Calculated properties

formula, space group, system, functional, remark, me* [m₀]
RbSc₂TlSe₄, P6̄m2, same cell size and shape as RbY₂TlSe₄, WC, -, 1.03
chromium selenide bromide (CrSeBr), C2/m, same cell size and shape as CrTeBr, rVV10, -, 0.56
Pb₂AlTaO₆, P4/mmm, -, r²SCAN, doubtful, 0.44
C₂H₈BrN, C2/m, -, LDA, -, 0.90